Y4Mg3Pt2 [P2/m] by r2SCAN meta-GGA -> density 5.96 g/cm³, energy above competing phases 46 meV/atom, cohesive energy 4.33 eV/atom, states at Fermi level 0.69 per eV per atom
La5CoGe3 [P6_3/mcm] by r2SCAN meta-GGA -> density 6.38 g/cm³, energy above competing phases 143 meV/atom, cohesive energy 4.63 eV/atom, states at Fermi level 0.28 per eV per atom
Ba5SiO4Cl6 [C2/c] by r²SCAN+rVV10 -> computed band gap 5.34 eV
MnRuPd6 [Fm-3m] by r2SCAN meta-GGA -> density 11.06 g/cm³, energy above competing phases 75 meV/atom, cohesive energy 4.39 eV/atom, states at Fermi level 0.59 per eV per atom
LiPdCrF6 [P-31c] by r²SCAN+U fit to orders -> magnon bandwidth by the fit to orders 45 meV, Curie-Weiss temperature by the fit to orders -173 K, spin-wave stiffness by the fit to orders 323 meV Å²
LaRu3B2 [P6/mmm] by r2SCAN meta-GGA -> bulk modulus 222 GPa
Pd2CdAs [Cmcm] by r2SCAN meta-GGA -> net moment 0.00 μB/atom
zincblende zinc(II) sulfide [F-43m], start: HSE06 by GW (G0W0@HSE06) -> computed band gap 3.99 eV; vs measured: band gap = 3.84 eV (β, zincblende)